First-principles data

Within DFT-PBEsol, Ni2Co (1 0 0) in C2/c, #15 (8.0-Å-thick slab) is found to have a total magnetic moment per atom of 1.0 μ_B/atom.
Ga2Zn2Y (1 0 0) in I4/mmm, #139 (8.1-Å-thick slab) was studied in DFT-PBEsol (remark: doubtful: the cells may differ in a second way, such as a distortion that only some of them made, so their differences needn't come from the stated change), where its E_surf equals 1.2 J/m².
A (11-20)-oriented slab of Ni2TaP2 (thickness ≈ 15 Å, indices referred to the ordered cell, Co substituted for the outermost Ni) was studied in vdW-DF-C09, where its total magnetic moment per atom equals 0.0 μ_B/atom.
NaPSe3 (1 0 0) in P-1, #2 (17.6-Å-thick slab) was studied in SG4, where its valence band maximum below the vacuum level equals 5.4 eV.
Within LDA+U, iron(II) niobate (0 0 1) in C2/m, #12 (11.9-Å-thick slab) is found to have an E_vac − E_CBM of 3.2 eV.
Within DFT (r2SCAN), Sn2Au2Ba (1 0 0) in P4/nmm, #129 (4.8-Å-thick slab) is found to have a vacuum work function of 3.4 eV.
A substitutional tin impurity at the bismuth site (site 2 of 2) in Bi4CuTe7 in P-3m1, #164 (site fraction 1/12) was studied in TM (remark: doubtful: it includes the strain energy of another functional's geometry), where its substitution energy equals 0.1 eV.
RbCsHCl (11-20) in R3m, #160 (6.8-Å-thick slab) was studied in DFT-PBEsol, where its valence band maximum below the vacuum level equals 3.5 eV.
Within SevenNet-l3i5 (machine-learned potential), the (001) surface of LiUN2 in I41/amd (8.3 Å film) is found to have an E_surf of 0.7 J/m².
Within rev-vdW-DF2, Sc5AsSe4 (1 0 0) in Immm, #71 (5.7-Å-thick slab) (remark: doubtful: it includes the strain energy of another functional's geometry) is found to have an E_surf of 1.1 J/m².
Within BLYP, a neutral vacant calcium site (next to 2 Ca and 6 In) in In3Ca4 in R-3, #148 (periodic cell with 28 atoms) is found to have an electronic density of states near the Fermi level (within about 0.4 eV) of 0.594 states/eV per atom.
Within HSEsol, a neutral chromium-on-phosphorus antisite (9-fold site) in Cr6UP4 in P-6m2, #187 (periodic cell with 33 atoms) is found to have an electronic density of states near the Fermi level (within about 0.4 eV) of 0.656 states/eV per atom.
Within DFT (r2SCAN), chalcopyrite zinc tin arsenide is found to have a cell parameter a of 5.864 Å and a c-axis length of 11.77 Å. In experiments on it, a = 5.852 Å.
A substitutional antimony impurity at the germanium site in SnGeO3 in P21/c, #14 (site fraction 1/8) was studied in rVV10 (remark: doubtful), where its total spin moment m_s of the cell equals 0.320 Bohr magnetons and its maximum spin magnetic moment on a single atom equals 0.048 Bohr magnetons.
Within PBEsol+DMFT, a substitutional germanium impurity at the aluminum site in triiron aluminide in I4/mmm, #139 (site fraction 1/8) is found to have a largest screened d-shell local moment in the paramagnetic phase of 2.243 Bohr magnetons and a largest instantaneous d-electron local moment of 2.553 Bohr magnetons.
Within r2SCAN+SOC, a substitutional antimony impurity at the arsenic site in ScBaAs in P4/nmm, #129 (site fraction 1/8) is found to have a substitution energy of 0.6 eV.
Within DFT-PBEsol, CuBa2O4 (0 0 1) in I4/mmm, #139 (12.8-Å-thick slab) is found to have an E_surf of 0.4 J/m².
antifluorite lithium oxide (1 1 0) (11.3-Å-thick slab) was studied in DFT (r2SCAN), where its E_vac − E_CBM equals 1.1 eV.
RuV3 (0 0 1) in Cmcm, #63 (4.2-Å-thick slab) was studied in DFT (r2SCAN), where its mean nearest-neighbor separation equals 2.429 Å, its geometric slab thickness excluding atomic radii equals 1.950 Å and its shortest nearest-neighbor distance equals 2.428 Å.
The (100) surface of CePtSi in I41md (6.1 Å film) was studied in hybrid DFT (HSE06) (remark: doubtful: it includes the strain energy of another functional's geometry), where its E_surf equals 1.6 J/m².
Within PET-OMAD-S+D3(BJ) (machine-learned potential), a 2D sheet of aluminum chloride in R-3, #148 (3-layer slab) is found to have a cleavage energy of 0.3 J/m².
niobium in Cccm, #66 was studied in HSE12s+SOC, where its electronic density of states near the Fermi level (within about 0.2 eV) equals 0.805 states/eV per atom.
Au6Mg4CaBa in I4/mmm, #139 was studied in DFT (r2SCAN), where its electronic density of states near the Fermi level (within about 0.4 eV) equals 0.396 states/eV per atom and its mixing energy relative to CaMg2Au3 and BaMg2Au3 in the P4/mmm structure equals 30.67 meV atom⁻¹.
Pd7Pt2 (11-20) in P-31m, #162 (9.5-Å-thick slab) was studied in HISS, where its vacuum work function equals 5.2 eV.